r2SCAN+rVV10 gives polar orthorhombic (Pca21) ZrO2 with Zn on 3.12% of the cation sites and Mo on 3.12% of the cation sites (stress-free, one quasi-random Zr30ZnMoO64 cell) a mean Born effective charge of Zn of 2.67 e, a mean Born effective charge of Zr of 5.39 e, a mean Born effective charge of Mo of 6.52 e and a mean Born effective charge of O of -2.67 e. r2SCAN gives C on As's site at the intrinsic stacking fault on (111) in AlAs (F-43m) (charge -1) a Bader charge of C (on the site nearest the fault plane) of -2.93 e, a distance from C to its nearest atom (on the site nearest the fault plane) of 2.019 Å, a Bader charge of C (far from the fault) of -2.92 e and a distance from C to its nearest atom (far from the fault) of 2.019 Å. DD-RSH-CAM predicts that a Ti$_\text{Mo}$ center in 2H-molybdenum diselenide (remark: less sure for a partly filled d or f shell; a lower state may be missing; this method missed its lab check) has a transition level above valence band (0/-1) of 0.26 eV and a transition level below conduction band (0/-1) of 1.13 eV. PBE0-D3(BJ) predicts that the gas-phase reaction CrO2(NMe2)2 → CrO2H(NMe2) + MeN=CH2 (remark: not checked against measurements) has an activation enthalpy at 298 K (one step) of 223.0 kJ/mol and an activation entropy at 298 K and 1 bar (one step) of -8 J/(mol K). optB88-vdW//r2SCAN+rVV10 gives MoCl5 adsorbed on a full inhibitor layer of acetylacetone (enol) (bound by Hacac → C5H7O2* + ½ H2; 2.7 per nm²) on bare Co(0001) surface (1.47 nm² cell) (remark: not checked against measurements; the adsorbed precursor is ionized, so this holds only at about one per cell; the inhibitors move aside, over an unknown barrier) a molecular adsorption energy (negative if bound) of -1.70 eV. RPBE predicts that Ru solute atom at the [1$\bar{1}$0]-axis Σ11 symmetric tilt CSL boundary on the (332) plane of fcc Cu (one solute atom per 1.20 nm²) (remark: only its sign in r2SCAN was checked against measurements) has a Rice-Wang change in the work of separation per solute atom (negative if embrittling) (solute at its most stable site on either fracture surface) of 0.05 eV. transition-state theory on rev-vdW-DF2//r2SCAN+rVV10 gives the reaction BuNH2 → C4H10N* + H* (by C-H scission; BuNH2 = butylamine) on bare W(110) surface (1.13 nm² cell, gas at 10 Pa) (remark: this method missed its lab check on sticking probabilities) a Arrhenius activation energy of the reaction from the adsorbed state (250 °C) of 0.43 eV, a log10 of the rate constant of the reaction from the adsorbed state in s⁻¹ (250 °C) of 8.2, a log10 of the reverse rate constant in s⁻¹ (250 °C) of 2.9 and a log10 of the reaction probability per collision (250 °C) of 0.0. ωB97M-V//ωB97X-D3(BJ) gives the gas-phase dissociation InMe(OSiH3)⁻ → InMe⁻ + SiH3O (remark: not checked against measurements) a dissociation energy at 0 K of 4.66 eV. B3LYP-D4/C-PCM gives the second intermediate species formed when an aqueous HF$_2$⁻ ion breaks the indium–arsenic bond of the InAs model compound In(OH)$_2$(H$_2$O)-AsH$_2$ (3 further explicit waters, etchant at 1 mol/L, a path on which the metal first binds the new group; at this point: with the bond whole and a new group other than water on the metal) a In-As distance (bond to the leaving group) of 2.794 Å, a In-F distance (new bond) of 2.121 Å and an angle between the new bond and the bond to the leaving group of 169 degrees. HSE06 (partly with r2SCAN force constants) + T-matrix and Boltzmann transport predicts that a Zr$_\text{Zn}$ center in zinc oxide (charge +2, no free-carrier scattering, 1e20 defects/cm³) (remark: the same calculation in r2SCAN missed its lab check on dopants that give free carriers; the defect's scattering is probably a little low; the change in the bonds probably reaches beyond the atoms calculated) has a mean phonon-defect scattering rate (1.5 THz) of 41 ns⁻¹, a mean phonon-defect scattering rate (2 THz) of 67 ns⁻¹, a mean phonon-defect scattering rate (3 THz) of 45 ns⁻¹ and a mean phonon-defect scattering rate (4 THz) of 41 ns⁻¹. PBE0-D3(BJ)/SMD//B3LYP-D4 with no outer waters and a literature proton hydration energy gives the reaction [VOF$_3$(H$_2$O)$_2$](aq) ⇌ [VOF$_3$(OH)(H$_2$O)]⁻(aq) + H⁺(aq) (remark: the same calculation in ωB97M-V/SMD missed its lab check; the method's mean absolute error on like measurements is 4.1 log units) a pKa at 25 °C of 1.0. HSE06 gives wurtzite Zn0.67Mg0.33O with La on 12.5% of the cation sites and compensating vacancies on 6.25% of the cation sites (stress-free, one quasi-random Zn23Mg16La6O48 cell) (remark: not checked against measurements) a static permittivity perpendicular to c (at fixed strain) of 9.69 and a static permittivity along c (at fixed strain) of 11.88. ωB97M-V/SMD//B3LYP-D4 with 12 explicit outer waters gives [Ga(C$_7$H$_3$NO$_4$)(H$_2$O)$_3$]+ in water (octahedral, singlet, ligand bound by 2 carboxyl O and 1 ring N; ligand, in any protonation state: dipicolinate) a total intrinsic atomic orbital charge on the outer waters of 0.32 e. HSE06 predicts that interstitial Cl in a stack of a-SiO$_2$ between Ru(0001) electrodes, O-enriched by 1.1 per nm² (1.9 Å from the electrode's outer plane at interface 1, 10.5×10¹³ per cm²) (remark: one site in one model; run without spin; not checked against measurements) has a formation energy at the electrode's Fermi level (against Cl2 molecules) of -2.80 eV. LDA on r2SCAN+rVV10 geometries gives V_O point defect at the 180° DW on (100) in o-HfO$_2$ (Pca2_1) (with the tetragonal pattern kept and the polar layers in register, charge +2, defect at (0.25, 0.75, 0.25) of the non-polar parent's cell, 3-fold O site, one defect per 51 Å² of wall, wall moving with oxygen staying in its cation tetrahedron) (remark: not checked against measurements; depends on the cell's width) a barrier for the same area of wall without the defect of 0.316 eV. RPBE//rev-vdW-DF2 gives the reaction MoO(CH3)F3* → MoOF3* + CH3* on Mo(110) (remark: this method puts whole depositions too far uphill) a reaction energy (each species adsorbed separately) of -0.87 eV.